Within r2SCAN+D3(BJ), YCd2SbO6 (R3, rhombohedral) is found to have a V/N of 13.0 Å3/atom. GaSb3SeTe5 (Pm, monoclinic) was studied in r2SCAN+rVV10, where its enthalpy of formation equals -0.18 eV atom⁻¹.